DFT results

SiC(11-20) surface (#194), 7.1 Å thin film by PBEsol → surface energy 3.1 J m⁻² [experiment: SiC (hexagonal, P63mc): mean surface energy = 3 J/m²]
B$_3$As$_2$Sb (#44), substitutional tellurium impurity at the arsenic site (TeAs), substituted fraction x = 1/10 by LDA (remark: doubtful) → energy of substitution 2.2 eV